DFT results

[r2SCAN+rVV10 on rescaled rev-vdW-DF2 geometries] adsorbed B atom on CoSi₂(110) with mixed Co–Si termination, 1.2 B/nm², most stable site (remark: the same calculation in rev-vdW-DF2 missed its lab check on pure metals): binding energy of B to the surface with respect to gaseous BH₃ minus 3/2 H₂ (negative when exothermic) = -0.30 eV
[harmonic transition-state theory on rev-vdW-DF2] elementary step AlI₄* → AlI₃* + I* on the Al/Cu-terminated η2-CuAl(001) surface, with cell axes ordered b < c < a (remark: this method missed its lab check on barriers): log10 of the forward rate constant in s⁻¹ at 200 °C = 11.7, log10 of the forward rate constant in s⁻¹ at 300 °C = 11.8, log10 of the forward rate constant in s⁻¹ at 400 °C = 11.8, log10 of the site-normalized backward rate constant in s⁻¹ at unit coverages, 300 °C = 11.1
[ωB97M-V/C-PCM//B3LYP-D4] Ta-O bond breaking by OH⁻(aq) in Ta₂O₅ modeled as a TaO(OH)₂-OTaO(OH)₂ cluster, 1 extra explicit H2O, 1 M etchant, hydrolysis (remark: this method missed its lab check; includes the metal's uptake of water; the metal may hold too few waters; with so few waters the separated reactants lie too high, so the etchant seems too reactive; forms with a further bridge, which can be much lower, were left out): Gibbs free energy of association of the separated reactants into the reactant complex at 25 °C = -174.7 kJ mol⁻¹, Gibbs energy of activation Δ‡G from separated reactants (tantalum–oxygen bond cleavage, T = 25 °C) = -112.3 kJ mol⁻¹, G_rel of the product complex (25 °C, reference: infinitely separated reactants) = -106.8 kJ mol⁻¹
[r2SCAN] cubic RuSi (space group No. 221), germanium diffusion via vacancies, occupying the Si lattice site, associated with a missing Si atom: QTAIM charge of Ge in the ground-state configuration = 0.38 e, Ge magnetic moment in the lowest-energy configuration = 0 Bohr magnetons, relaxation volume in the lowest-energy state = -3.5 Å³, closest Ge-Ru contact in the lowest-energy structure = 2.51 angstrom, closest Ge-Si contact in the lowest-energy structure = 2.93 angstrom
[r2SCAN molecular dynamics] BN, PKA on the B sublattice, hexagonal BN structure, atom with 3 N neighbours, 192 atoms at 0 K, lattice from r2SCAN+rVV10, recoil direction [0.82 0.18 -1 0.92] (69° from a bond), passing 0.7 Å from the B atom 4.3 Å along the path, one run with a 35.7 eV recoil: ΔE_pot at 256.26 fs (relative to the pristine crystal) = 18.99 eV
[ωB97M-V/C-PCM//B3LYP-D4] aqueous Si–Si bond cleavage in SiH₂(OH)-SiH₃ (a cluster model of silicon) by H2O with the assistance of H₃PO₄, explicit solvation by 3 further H2O, 1 mol dm⁻³ etchant, associative mechanism as an alternative to the lowest route found (remark: this method missed its lab check): Gibbs free energy barrier at 25 °C (largest rise from the reactants or any preceding minimum) = 131.3 kJ mol⁻¹
[ωB97X-D3(BJ)] transition structure for gas-phase silyl-group transfer between RhCl₃ and SiHCl₃ to form Rh(SiCl₃)Cl₂ and HCl, on the singlet potential energy surface: incipient H–Cl bond distance = 1.84 angstrom, Mayer bond order of the incipient H···Cl bond = 0.25
[rev-vdW-DF2] solid C16H41N3Si3 (SMILES CC(C)N=C(N(C(C)C)[Si](C)(C)C)N([Si](C)(C)C)[Si](C)(C)C), crystal of discrete molecules packed in P-1, 2 f.u. in the primitive cell (remark: this method missed its lab check on differences between like compounds; melting and decomposition are ignored; this functional's sublimation energies depend on the pseudopotentials): log10 VP (Pa, 25 °C) = -3.4, log10 VP (Pa, 100 °C) = 0.6, log10 VP (Pa, 150 °C) = 2.4, log10 VP (Pa, 200 °C) = 3.9, sublimation temperature at 1 Torr vapor pressure = 414 K
[PBEsol on rescaled r2SCAN geometries] tetragonal Os₂Al₃ (space group No. 139), freestanding 1.32-nm-thick (110)-oriented thin film, number of atomic layers: 6, T: 300 K, transport axis: [1-1-1] (remark: not checked against measurements): ballistic conductance per unit width G/W = 7.61 G₀/nm, specific ballistic conductance G_b/A = 0.448 ×10¹⁵ S/m², bulk-normalized ballistic conductance per area = 1.44, (σ/τ)/(σ/τ)_bulk at equal constant τ = 1.06
[LAK on r2SCAN geometries] a-InGaZnO (In:Ga:Zn = 3:2:1), In atom (bonded to 6 O; 3.85 Å from the defect) at an O vacancy (charge +2; the missing O was bonded to 4 In; nearest metals In at 2.3 Å, In at 2.4 Å, In at 2.6 Å, In at 2.7 Å and Ga at 3.3 Å) (remark: such values missed their lab check, which had only other elements; a learned potential made the glass; the structure isn't a minimum in HSE06): ¹¹⁵In nuclear quadrupole coupling constant (C_Q) = -306 MHz
[r2SCAN] amorphous In-Zn-O with In:Zn = 1:1, Zn atom (bonded to 4 O; 3.84 Å from the defect) at interstitial H (charge +1; as a hydroxyl; nearest metals In at 2.6 Å, In at 2.7 Å, In at 2.7 Å, In at 2.8 Å and In at 2.9 Å) (remark: such values missed their lab check; a learned potential made the glass): ⁶⁷Zn NMR quadrupolar coupling parameter C_Q = 9.8 MHz, EFG tensor asymmetry = 0.42
[HSE06 on r2SCAN geometries] amorphous Ga-Zn-O with Ga:Zn = 1:5, O atom (bonded to 2 Ga and 1 Zn; 3.69 Å from the defect) at interstitial H (charge +1; as a hydroxyl; nearest metals Zn at 2.5 Å, Zn at 2.6 Å, Zn at 2.6 Å, Zn at 2.7 Å and Zn at 2.7 Å) (remark: such values missed their lab check; a learned potential made the glass; includes a lasting rearrangement of the glass): C_Q (e²qQ/h) of ¹⁷O = 5.20 MHz